subsurface S_i beneath Ni/Si-terminated NiSi(010), axis order b < a < c, 1.7 nm⁻² of S, most stable site (depth 2.15–4.3 Å); rev-vdW-DF2 (remark: metastable, as a structure with a displaced host atom lies over 1 eV lower); z(S) − z(top atoms of clean surface) -2.59 angstrom; nearest S–Ni separation 2.15 angstrom; nearest S–Si separation 2.17 angstrom; Bader charge of the sulfur atom -1.20 e
the transition state for diffusion of S into the Mo(111) surface, 1.9 S atoms/nm², between its most stable site on the surface and that 2.15 to 4.3 Å deep; rev-vdW-DF2 (remark: the saddle leads to a state with a displaced host atom); z(S) − z(top atoms of clean surface) -3.63 angstrom; nearest S–Mo separation 2.18 angstrom; Bader charge of the sulfur atom -1.03 e